ordered Cs0.5K0.5InO (Cm, monoclinic); PET-OMat-S (machine-learned potential); volume per atom: 27 Å^3/atom
Ca6STeSe4 (C2/m, monoclinic); DFT-PBEsol; volume per atom: 26 Å^3/atom
Y2InSbO7 (Ama2, orthorhombic); DFT-PBEsol; volume per atom: 13 Å^3/atom
Ti6Nb2VZn3 (Cmmm), +2.4% biaxial strain in the (001) plane; r2SCAN+SOC; volume per atom: 16 Å^3/atom
ordered Ge0.1Sn0.9 (R3m, rhombohedral), +1.5% biaxial strain in the (0001) plane; DFT (LDA); volume per atom: 33 Å^3/atom
C2H6Zn (P2_1/c, monoclinic), at 1.5 GPa; PET-OMat-S+D3(BJ) (machine-learned potential); volume per atom: 9 Å^3/atom
Co3GaAl2 (P4/mmm); DFT-HSE06; volume per atom: 11 Å^3/atom
Cd5OS4 (I-4m2, tetragonal); DFT-PBEsol; volume per atom: 23 Å^3/atom
SrPbSO6 (P312, trigonal); DFT-r2SCAN; volume per atom: 13 Å^3/atom
K4CuP2S8 (P-1, triclinic); DFT-HSE06; volume per atom: 27 Å^3/atom
manganese hexafluorotitanate (MnTiF6) (P-1, triclinic); PET-OMat-S (machine-learned potential); volume per atom: 16 Å^3/atom
HfSnSe2Te2 (P-3m1), -2.4% uniaxial strain along [0001]; rVV10; volume per atom: 29 Å^3/atom